4H-SiC (space group P63mc), Cl on C's site next to N on C's site, 4H polytype, charge -1, spin 1/2, on the hexagonal site of C and the hexagonal site of C, about C1 symmetry, nucleus: C with 4 Si at 1.84 to 1.90 Å, 1.84 Å from the atom with the most spin by r2SCAN on HSE06 geometries (remark: in a test radical the isotropic part was over 25% off the all-electron value) → ¹³C Fermi contact term a 32.2 MHz, dipolar ¹³C hyperfine coupling constant T (A∥ = a$_{iso}$ + 2T) 1.98 MHz
cubic diamond (carbon), complex formed by B at a substitutional site and O at a substitutional site, charge 0, spin 1/2, about Cs symmetry, nucleus: C with 4 C at 1.53 to 1.55 Å, 2.33 Å from the atom with the most spin by hybrid DFT (HSE06) → ¹³C Fermi contact term a 38.3 MHz, dipolar ¹³C hyperfine coupling constant T (A∥ = a$_{iso}$ + 2T) 4.27 MHz, spin density integrated over the atom's Voronoi cell 0.036 electrons, spin-up minus spin-down s occupation in the atom's PAW sphere 0.006 electrons, p contribution to the site's PAW-sphere spin magnetisation 0.020 electrons